First-principles data

The (10-10) surface of Ca3PdAl3Ge2 (P-62m, No. 189) (t_film = 18.0 Å) was studied in WC (remark: doubtful: it includes the strain energy of another functional's geometry), where its surface energy per unit area equals 1.19 J/m^2.
The V_Au^{0} defect (next to 3 Ba and 6 Mg) in Ba3Mg4Au4 (Immm, No. 71) (simulation box of 33 atoms) was studied in GGA-PBEsol, where its DOS within ~0.4 eV of EF equals 0.573 states/eV per atom.
Within r2SCAN+SOC, the (010) surface of In2GaP2Sb (Cm, No. 8) (t_film = 6.3 Å) is found to have an EA of 4.51 eV.
Within r2SCAN+D3(BJ), La2PbCl2 (P-3m1, No. 164) is found to have an a of 4.698 Å and a c lattice constant of 8.048 Å.
Within r²SCAN, Cr4AuGaC2 (P-6m2, No. 187) is found to have a ΔHf of 0.05 eV atom⁻¹.
The Hg_Ga defect (site 2 of 4) in Ga4Al4TeSe7 (P3m1, No. 156) (substituted fraction x = 1/16) was studied in DFT-LDA (remark: doubtful: it includes the strain energy of another functional's geometry), where its substitutional energy equals 1.26 eV.
Within HSE, Al6B2N2As5P (P1) (remark: doubtful: it includes the strain energy of another functional's geometry) is found to have a ΔHf of -0.38 eV atom⁻¹.
Within r2SCAN+SOC, the V_Cu^{0} defect in Zr3NbCu2 (P4/mmm, No. 123) (simulation box of 24 atoms) is found to have a DOS within ~0.4 eV of EF of 1.151 states/eV per atom.
The Mo_Zr defect in Sc2ZrS3 (P6_3/mmc, No. 194) (substituted fraction x = 1/6) was studied in r2SCAN+SOC, where its DOS within ~0.4 eV of EF equals 0.473 states/eV per atom.
Ru4FeGa5 (P4/mmm, No. 123) was studied in N12, where its total magnetic moment per atom equals 0.11 μB/atom.
Ca substituting for Ru in layered perovskite Sr2RuO4 (I4/mmm) (1 in 5) was studied in r2SCAN+D3(BJ) (remark: doubtful: the average over energy may be far from the value at the Fermi level itself, and can even change the other way), where its DOS within ~0.4 eV of EF equals 0.434 states/eV per atom.
VCu2 (I4/mmm, No. 139) was studied in r2SCAN+D3(BJ)-ATM, where its DOS within ~0.2 eV of EF equals 0.791 states/eV per atom and its Fermi velocity averaged over the Fermi surface equals 4.204 10⁵ m/s.